First-principles data

When Nd2BiO2 [I4/mmm] is calculated with r²SCAN, the density of states within about 0.2 eV of the Fermi level is 1.479 states/eV per atom, the spin polarisation near the Fermi level is 91.34 % and the largest spin moment on one atom is 2.986 μB.